CoTi2O4 (No. 227) | PBE+U | cell parameter a 8.525 angstrom